Calculated properties

Task: estimate the r2SCAN meta-GGA result for gudmundite (FeSbS).
Answer: heat of formation -0.3 eV/atom

Q: What does r²SCAN+rVV10 give for ordered In₀.₇₅Ga₀.₂₅Br (Pm)?
A: The heat of formation is -0.7 eV/atom.